Simulation summary

Crystal	Symmetry	Theory	Result
BaMg2As2	Fddd	DFT-r2SCAN	r2SCAN band gap without spin-orbit coupling 1.19 eV
CoSnSe3	P21/m	r2SCAN+rVV10	volume per atom 21.5 Å3/atom
Sr2CrMoO6	C2/m	r2SCAN+U	electron effective mass 3.40 m_e
IrPSe	P21/c	DFT-r2SCAN	electron effective mass 0.79 m_e